Computed values

[DFT-PBEsol] Al4 Ge2 La2 Rh1(1 0 0) surface in No. 139, slab thickness = 4.3 Å: surface energy σ = 1.35 J m⁻²
[BLYP] Nb1 Pd2(0 1 0) surface in No. 71, slab thickness = 7.8 Å (remark: doubtful: it includes the strain energy of another functional's geometry): surface energy σ = 1.74 J m⁻²
[r2SCAN-L] Nb3 Ta1 Ti2(0 0 1) surface in No. 2, slab thickness = 13.8 Å (remark: doubtful: it includes the strain energy of another functional's geometry): surface energy σ = 2.13 J m⁻²
[DFT-r2SCAN] Br3 Ca1 K1(10-11) surface in No. 148, slab thickness = 12.5 Å: surface energy σ = 0.25 J m⁻²
[SevenNet-0 (machine-learned potential)] Cd2HgTe3 in Cc, (010) surface, 6.9 Å film: surface energy σ = 0.14 J m⁻²
[WC] Pd1 Zn3(1 1 1) surface in No. 221, slab thickness = 6.6 Å (remark: doubtful: it includes the strain energy of another functional's geometry): surface energy σ = 1.10 J m⁻²
[DFT-PBEsol] Mg1 Pd1 Y1(10-10) surface in No. 189, slab thickness = 19.2 Å: surface energy σ = 1.25 J m⁻²
[DFT-HSE06] Ba2SiO4 in P21/m, (010) surface, 14.2 Å film: surface energy σ = 0.56 J m⁻²
[DFT-HSE06] Ir1 P1 Zr2(0 0 1) surface in No. 11, slab thickness = 14.1 Å (remark: doubtful: it includes the strain energy of another functional's geometry): surface energy σ = 1.87 J m⁻²
[DFT-r2SCAN] Cd3 S1 Se1 Te1(1 0 0) surface in No. 44, slab thickness = 4.4 Å: surface energy σ = 0.29 J m⁻²
[DFT (LDA)] Pt4 Rh4 W1(0 0 1) surface in No. 139, slab thickness = 7.8 Å (remark: doubtful: it includes the strain energy of another functional's geometry): surface energy σ = 3.17 J m⁻²
[DFT (LDA)] Sc2 Si1 Te1(10-10) surface in No. 166, slab thickness = 3.4 Å (remark: doubtful: it includes the strain energy of another functional's geometry): surface energy σ = 1.45 J m⁻²
[DFT-PBEsol] S2 Se1 Te2 Zn5(0 1 0) surface in No. 8, slab thickness = 6.0 Å: surface energy σ = 0.40 J m⁻²
[HSE12s] Ba2 Bi2 In3(1 0 0) surface in No. 12, slab thickness = 5.8 Å (remark: doubtful: it includes the strain energy of another functional's geometry): surface energy σ = 0.34 J m⁻²
[DFT-HSE06] Ag3 As2 Ca3 Sb1(10-10) surface in No. 189, slab thickness = 6.2 Å (remark: doubtful: it includes the strain energy of another functional's geometry): surface energy σ = 0.94 J m⁻²
[DFT (LDA)] Ag3 Au2 Mg2(1 0 0) surface in No. 12, slab thickness = 8.8 Å (remark: doubtful: it includes the strain energy of another functional's geometry): surface energy σ = 1.52 J m⁻²